DFT results

Sn2Si5Ge7 (space group Imm2, orthorhombic), Imm2 site ordering, fraction of unlike pairs = 48% | DFT-LDA (remark: doubtful: it includes the strain energy of another functional's geometry) | energy relative to the Imm2 ordering with 29% unlike pairs: -5.777 meV/atom
Hg5S2Se2Te (space group C222) | TPSS (remark: doubtful: it includes the strain energy of another functional's geometry) | energy relative to the Imm2 ordering with 29% unlike pairs: -0.188 meV/atom